DFT results

SrMgSiSe4 (No. 40)
functional: DFT-PBE
magnetic moment per atom: 0.00 μ_B/atom

MgC2O4Cl2 (No. 5)
functional: r2SCAN+rVV10
formation enthalpy: -1.57 eV per atom